Computed values

Crystal, Method, Shortest ruthenium-ruthenium bond from adsorbate to surface [Å], Shortest C–Ru bond length between adsorbate and surface [Å], Shortest O–Ru bond length between adsorbate and surface [Å], "r_max(Ru–C), adsorbate-internal bonds [Å]", d(C–H) in the adsorbate [Å], d_max(C-C) within the adsorbate [Å]
Ru(CH3C(CH)C(CH2)CH3)(CO)3 adsorbed on Ru(0001), rev-vdW-DF2, 2.63, 2.08, 2.20, 2.42, 1.15, 1.51